First-principles data

We ran MACE-MPA-0 (machine-learned potential) on a sulfur-for-oxygen substitution in Zr3O (R-3c) (1 in 8) and found that its substitutional energy is 3.2 eV. We ran LDA on a magnesium-for-indium substitution (next to 1 As and 3 Sb) in AlInAsSb (P3m1) (1 in 8) (remark: doubtful: it includes the strain energy of another functional's geometry) and found that its substitutional energy is -0.3 eV. When Se substituting for I in SbSI (C2/m) (1 in 12) is calculated with OFR2 (remark: doubtful: it includes the strain energy of another functional's geometry), the substitutional energy is 1.4 eV. When a germanium-for-antimony substitution (next to 6 Zr) in BiZrHfSb (P-3m1) (1 in 8) is calculated with BEEF-vdW, the substitutional energy is -0.7 eV. We ran PET-OMAD-S (machine-learned potential) on Ga substituting for Al in MnAl12 (Im-3) (1 in 24) and found that its substitutional energy is 0.0 eV. We ran PBEsol on a silver-for-thallium substitution in Tl2Li5 (R-3m) (1 in 8) and found that its substitutional energy is 0.5 eV. We ran PET-OMat-S (machine-learned potential) on a gallium-for-aluminum substitution in AlCuRh2 (P4/mmm) (1 in 8) and found that its substitutional energy is 0.7 eV. We ran LDA on Pb substituting for In in InAl3PAs3 (Pmm2) (1 in 4) (remark: doubtful: it includes the strain energy of another functional's geometry) and found that its substitutional energy is 1.5 eV. We ran r2SCAN on a lithium-for-zinc substitution (next to 4 Ag, 2 Al and 6 Zn) in AlZn5Ag2 (I4/mmm) (1 in 20) and found that its substitutional energy is -0.8 eV. When Ge substituting for Sn in Ag3SnSe3 (R-3) (1 in 4) is calculated with r2SCAN, the substitutional energy is 0.7 eV. We ran MACE-MPA-0 (machine-learned potential) on an arsenic-for-sulfur substitution in SnHgAg2S2Se2 (C2) (1 in 8) and found that its substitutional energy is 0.8 eV. When a gallium-for-tin substitution in SnGe3 (I-42d) (1 in 8) is calculated with HSE06, the substitutional energy is 0.2 eV. We ran PBEsol on a zinc-for-palladium substitution (11-fold site) in Pd2P (P31m) (1 in 18) and found that its substitutional energy is 0.9 eV. When a carbon-for-boron substitution in PtNbB (Cmcm) (1 in 10) is calculated with PBEsol, the substitutional energy is 1.6 eV. When an arsenic-for-phosphorus substitution in HgK2Rb2P2 (R-3m) (1 in 8) is calculated with PBEsol, the substitutional energy is -0.2 eV. We ran HSE06 on a tin-for-antimony substitution in Hf3Sb (P1) (1 in 8) (remark: doubtful: it includes the strain energy of another functional's geometry) and found that its substitutional energy is 0.6 eV.